* NaZnHP₂O₇ (P-1, no. 2): r2SCAN meta-GGA RMS atomic displacement (H, a axis, 298 K) 0.138 Å, square root of the b-axis mean-square displacement of H at 298 K 0.153 Å, root mean square atomic displacement (H, ∥ c, 298 K) 0.136 Å, RMS atomic displacement (P, a axis, 298 K) 0.073 Å, square root of the b-axis mean-square displacement of P at 298 K 0.074 Å, root mean square atomic displacement (P, ∥ c, 298 K) 0.080 Å
* In₂TeO₆ (P321, no. 150), holes: r²SCAN with spin–orbit coupling (remark: The holes are so heavy that they may hop rather than move in bands, which the calculation assumes) maximum power factor divided by relaxation time at 300 K 14 ×10¹⁰ W/(m K² s), maximum power factor divided by relaxation time at 600 K 16 ×10¹⁰ W/(m K² s), maximum power factor divided by relaxation time at 900 K 15 ×10¹⁰ W/(m K² s)